Simulation summary

Calculations on dissociation of adsorbed O2 into 2 adsorbed O atoms on Rh(211) at a Cl precoverage of 5.6 nm⁻² (1.07 nm² cell) with harmonic transition-state theory on rev-vdW-DF2 (remark: this method missed its lab check on clean surfaces' barriers; the saddle is mainly another motion than the bond's breaking) yield a log10 of the backward rate constant in s⁻¹ (300 °C, per site at unit coverages) of -4.0. Calculations on the reaction TaCp(CO)2* → TaCp(CO)* + CO* on N-terminated ε-TaN(10-11) with harmonic transition-state theory on r2SCAN+rVV10//rev-vdW-DF2 (remark: the same calculation in rev-vdW-DF2 missed its lab check on barriers) yield a log10 of the backward rate constant in s⁻¹ (300 °C, per site at unit coverages) of 7.7. With harmonic transition-state theory on RPBE//rev-vdW-DF2, we obtain for the reaction N(CH3)2* → CH3NCH2* + H* on Al-terminated Al3Ti(110) precovered with 11.4 C per nm² (1.4 nm² cell) (remark: the surface itself rearranges; the barrier may be too high, as the path starts above the reactants' lowest state; may include a further rebuilding of the surface) a log10 of the backward rate constant in s⁻¹ (300 °C, per site at unit coverages) of 8.6. With harmonic transition-state theory on optB88-vdW//rev-vdW-DF2, we obtain for the reaction WOCl4* + Si* → WOCl3* + SiCl* on Si-terminated tetragonal WSi2(112) precovered with 12.1 O per nm² (1.24 nm² cell) (remark: the same calculation in rev-vdW-DF2 missed its lab check on clean surfaces' barriers; the surface itself rearranges; the layer rearranges into a higher form than its reference, and a lower one may exist; an adsorbed state may be short-lived; the barrier may be far too high, as the path may not begin at the reactant's lowest pose; may include a further rebuilding of the surface; a lower path may have been missed) a log10 of the backward rate constant in s⁻¹ (300 °C, per site at unit coverages) of -19.1. With harmonic transition-state theory on rev-vdW-DF2, we obtain for Si3H8* → SiH3SiH2* + SiH3* on F-precovered, Si-terminated Mo3Si(110) (14.8 F/nm²) (1.35 nm² cell) (remark: this method missed its lab check on clean surfaces' barriers; the surface itself rearranges; the layer rearranges into a higher form than its reference, and a lower one may exist; the layer rearranges into a lower form than its reference; the layer has a lower arrangement that the search missed; counts from the reactant's rearranged layer; the top may be too high, as its layer is in a higher form than the reactant's; may include a further rebuilding of the surface; the barrier may be too low, as DFT didn't follow the whole path; an earlier saddle may be higher) a log10 of the backward rate constant in s⁻¹ (300 °C, per site at unit coverages) of -13.9. With harmonic transition-state theory on RPBE//rev-vdW-DF2, we obtain for the reaction Hf(cyclo[CCHCHCHCH])(Cp)* → Hf(cyclo[CCHCHCHCH])* + (Cp)* on Hf/N-terminated HfN(100) (remark: a lower minimum than the products' lies just after the saddle; DFT didn't follow the whole path) a log10 of the backward rate constant in s⁻¹ (300 °C, per site at unit coverages) of 8.3. With harmonic transition-state theory on RPBE//rev-vdW-DF2, we obtain for the reaction Co(tmeda)Cl2* → Co(tmeda)Cl* + Cl* on Co(0001) (tmeda: tetramethylethylenediamine) (remark: a pose with a barely broken bond is lower; the path may not begin at the reactant's pose; it probably has a faster way to split; no saddle was found on the path; further bonds break past the saddle) a log10 of the backward rate constant in s⁻¹ (300 °C, per site at unit coverages) of 12.3. Calculations on the reaction Sc(CH3)Cp2* → ScCp2* + CH3* on Al/Sc-terminated Al3Sc(111) with harmonic transition-state theory on RPBE//rev-vdW-DF2 yield a log10 of the backward rate constant in s⁻¹ (300 °C, per site at unit coverages) of 8.5. Calculations on CH3CH2OH* dissociation to CH3CHOH* + H* on CH2CHCH2/Ru(0001) with 2.9 CH2CHCH2 species/nm² (1.02 nm² cell) with harmonic transition-state theory on RPBE//rev-vdW-DF2 yield a log10 of the backward rate constant in s⁻¹ (300 °C, per site at unit coverages) of 6.3. With harmonic transition-state theory on optB88-vdW//rev-vdW-DF2, we obtain for the dissociation of adsorbed N2H4 into 2 adsorbed NH2 on Mo(321) at a Cp precoverage of 2.4 nm⁻² (1.67 nm² cell) (remark: the same calculation in rev-vdW-DF2 missed its lab check on clean surfaces' barriers; the layer rearranges into a lower form than its reference; the layer has a lower arrangement that the search missed) a log10 of the backward rate constant in s⁻¹ (300 °C, per site at unit coverages) of -18.1. With harmonic transition-state theory on r2SCAN+rVV10//rev-vdW-DF2, we obtain for the elementary step *SiH2I2 → *SiHI2 + *H on Si-terminated C54-TiSi2(111) in the presence of 4.4 preadsorbed CH3CH(CH3)O per nm² (1.36 nm² cell) (remark: the same calculation in rev-vdW-DF2 missed its lab check on clean surfaces' barriers; the surface itself rearranges; the layer rearranges into a higher form than its reference, and a lower one may exist; the layer has a lower arrangement that the search missed; counts from the reactant's rearranged layer; the top may be too high, as its layer is in a higher form than the reactant's; the search may have missed a lower arrangement of the layer) a log10 of the backward rate constant in s⁻¹ (300 °C, per site at unit coverages) of -1.3. Calculations on the reaction Pt(CH3)(Cp)* → Pt(Cp)* + CH3* on Pt(111) with harmonic transition-state theory on rev-vdW-DF2 (remark: this method missed its lab check on barriers) yield a log10 of the backward rate constant in s⁻¹ (300 °C, per site at unit coverages) of 6.4. Calculations on the reaction AlH(CH3)2* → AlH(CH3)* + CH3* on Al-terminated Al3Ta(110) precovered with 3.6 N(CH3)2 per nm² (1.4 nm² cell) with harmonic transition-state theory on optB88-vdW//rev-vdW-DF2 (remark: the same calculation in rev-vdW-DF2 missed its lab check on clean surfaces' barriers; an adsorbed state may be short-lived; the layer rearranges into a higher form than its reference, and a lower one may exist; only an estimate, as no saddle converged) yield a log10 of the backward rate constant in s⁻¹ (300 °C, per site at unit coverages) of 5.5. Calculations on the surface reaction SiH2Cl2* → SiH2Cl* + Cl* on silicon-terminated NbSi2(10-12) precovered with 7.8 CH3/nm² (1.53 nm² cell) with harmonic transition-state theory on r2SCAN+rVV10//rev-vdW-DF2 (remark: the same calculation in rev-vdW-DF2 missed its lab check on clean surfaces' barriers; the surface itself rearranges; the layer rearranges into a higher form than its reference, and a lower one may exist; may include a further rebuilding of the surface) yield a log10 of the backward rate constant in s⁻¹ (300 °C, per site at unit coverages) of 0.9. Calculations on the surface reaction pentane-2,4-dionate(a) → CH3C(O)CC(CH3)O(a) + H(a) over Co/Si-terminated CoSi2(110) (acac: acetylacetonate) with harmonic transition-state theory on optB88-vdW//rev-vdW-DF2 (remark: the same calculation in rev-vdW-DF2 missed its lab check on barriers; the surface itself rearranges) yield a log10 of the backward rate constant in s⁻¹ (300 °C, per site at unit coverages) of 9.4. Calculations on the elementary step Ir(C2H4)2* + * → Ir(C2H4)* + C2H4* on Ir(100) with harmonic transition-state theory on optB88-vdW//rev-vdW-DF2 (remark: the same calculation in rev-vdW-DF2 missed its lab check on barriers) yield a log10 of the backward rate constant in s⁻¹ (300 °C, per site at unit coverages) of 8.5. With harmonic transition-state theory on optB88-vdW//rev-vdW-DF2, we obtain for the reaction Al(CH3CH(CH2)CH3)2(acac)* → Al(CH3CH(CH2)CH3)2* + acac* on Al/Cu-terminated θ-CuAl2(101) (acac: acetylacetonate) (remark: the same calculation in rev-vdW-DF2 missed its lab check on barriers) a log10 of the backward rate constant in s⁻¹ (300 °C, per site at unit coverages) of 11.2 and a log10 of the reaction probability per collision from the gas (300 °C) of 0.0. Calculations on the reaction Si2H6* → 2 SiH3* on Si-terminated PtSi(011) (axes b < a < c) precovered with 5.1 F per nm² (1.58 nm² cell) with harmonic transition-state theory on RPBE//rev-vdW-DF2 (remark: only an estimate, as no saddle converged) yield a log10 of the backward rate constant in s⁻¹ (300 °C, per site at unit coverages) of -6.8 and a log10 of the reaction probability per collision from the gas (300 °C, if the layer doesn't block it) of -27.9. With harmonic transition-state theory on RPBE//rev-vdW-DF2, we obtain for the surface reaction Al(Me-amd)Cl2* ⟶ AlCl2* + Me-amd* on an Al-terminated NiAl(100) slab (Me-amd: N,N'-dimethylacetamidinate) (remark: a lower minimum than the products' lies just after the saddle) a log10 of the backward rate constant in s⁻¹ (300 °C, per site at unit coverages) of 9.3. Calculations on the surface reaction SiHCl3* → SiHCl2* + Cl* on silicon-terminated TaSi2(10-12) precovered with 3.9 N(CH3)2/nm² (1.53 nm² cell) with harmonic transition-state theory on RPBE//rev-vdW-DF2 (remark: the layer rearranges into a higher form than its reference, and a lower one may exist; the barrier may be too low, as DFT didn't follow the whole path) yield a log10 of the backward rate constant in s⁻¹ (300 °C, per site at unit coverages) of 12.0. With harmonic transition-state theory on r2SCAN+rVV10//rev-vdW-DF2, we obtain for the elementary step SiHCl3(ads) → SiHCl2(ads) + Cl(ads) on Ni-terminated δ-Ni2Si(100) (cell axes b < a < c) at Ni precoverage of 22.9 nm⁻² (1.05 nm² cell) (remark: the same calculation in rev-vdW-DF2 missed its lab check on clean surfaces' barriers; may include the slab's own magnetism; the saddle is mainly another motion than the bond's breaking) a log10 of the backward rate constant in s⁻¹ (300 °C, per site at unit coverages) of -12.3 and a log10 of the reaction probability per collision from the gas (300 °C) of 0.0. Calculations on the reaction Si3H8* + F* → SiH3SiH2SiH2* + HF* on the Si/Ti-terminated Ti5Si3(0001) surface with harmonic transition-state theory on rev-vdW-DF2 (remark: this method missed its lab check on barriers; the program warned about an electronic state; an adsorbate has partly split; a much lower path may exist; only an estimate, as no saddle converged) yield a log10 of the backward rate constant in s⁻¹ (300 °C, per site at unit coverages) of 6.3. With harmonic transition-state theory on RPBE//rev-vdW-DF2, we obtain for the reaction cyclo[CH(CH2CH3)CH2CH2CH2CH2]* → cyclo[C(CH2CH3)CH2CH2CH2CH2]* + H* on Al-terminated Ni2Al3(10-11) a log10 of the backward rate constant in s⁻¹ (300 °C, per site at unit coverages) of -2.7 and a log10 of the reaction probability per collision from the gas (300 °C) of -21.6. Calculations on the reaction SiBr2Cl2* → SiBrCl2* + Br* on Si-terminated ZrSi2(021) (axes c < a < b) with harmonic transition-state theory on RPBE//rev-vdW-DF2 (remark: DFT didn't follow the whole path) yield a log10 of the backward rate constant in s⁻¹ (300 °C, per site at unit coverages) of -4.1 and a log10 of the reaction probability per collision from the gas (300 °C) of -12.4.